Computed values

HSE06 predicts that Sn on Ge's site next to interstitial H in diamond-cubic Ge (space group Fd-3m) (at the measured lattice, charge 0, spin 1/2, about C3v symmetry, nucleus: Ge with 4 Ge at 2.45 Å, 4.11 Å from the atom with the most spin, mean of 3 alike) (remark: this charge is never the stable one; sensitive to the k-mesh; rough, as it's sensitive to the k-mesh; the isotropic part lacks core polarization) has an isotropic hyperfine coupling A_iso of the ⁷³Ge nucleus of -8.58 MHz and a b(⁷³Ge) (hyperfine tensor with A∥ = a + 2b) of -1.14 MHz. DD-PBE0 on HSE06 geometries gives an aluminum–gallium defect pair (Al_{Ge}–Ga_{Ge}) in tetragonal germanium dioxide (charge 0, spin 1, about Cs symmetry, nucleus: Ge with 6 O at 1.83 to 1.95 Å, 1.95 Å from the atom with the most spin) (remark: the isotropic part lacks core polarization) an isotropic hyperfine coupling A_iso of the ⁷³Ge nucleus of 4.33 MHz and a b(⁷³Ge) (hyperfine tensor with A∥ = a + 2b) of 0.15 MHz.